## low-density non-crystalline InGaZnO₄ (mass density 5.24 g/cm³), Ga atom (neighbours O at 1.89, 1.89, 1.97 and 2.01 Å; H at 1.62 Å; nearest metal Zn at 2.93 Å; 1.62 Å from the defect) at interstitial H (charge -1; as H on metal; nearest metals Ga at 1.6 Å, Zn at 2.4 Å, Zn at 2.4 Å, Zn at 2.8 Å and In at 3.0 Å)
r²SCAN ΔSCF results
remark: not checked against measurements; a learned potential made the glass; usually not the lowest form at this charge; without the cell's charged background, about 0.2 eV higher per unit of positive charge
Ga 2p core-level shift (CLS) from the mean Ga binding energy in the pristine film: -0.61 eV